Computed values

Va_Cd[0] in CdAs2 in Pna21 (24-atom cell) was studied in r²SCAN, where its calculated width of the largest electronic gap close to EF equals 1.082 eV and its calculated highest occupied to lowest unoccupied eigenvalue gap equals 0.000 eV. In the lab, undoped CdAs2 (I4122) shows a band gap of 1.0 eV (298 K).
Within HSE06, Va_Si[0] (site 3 of 6) in ordered Sn0.125Ge0.125Si0.75 in Pmm2 (32-atom cell) (remark: doubtful) is found to have a total magnetization of the cell of 0.250 Bohr magnetons and a max. atomic spin moment ms of 0.035 Bohr magnetons.
ordered In0.8Al0.2P0.6As0.4 in Imm2 was studied in HSE06, where its calculated width of the largest electronic gap close to EF equals 1.339 eV and its calculated highest occupied to lowest unoccupied eigenvalue gap equals 1.339 eV.
Within HSE06, a neutral N interstitial in Hf2V3Co in R-3m (24-atom cell, from the pure elements) (remark: doubtful: it includes the strain energy of another functional's geometry) is found to have a formation energy of -1.08 eV.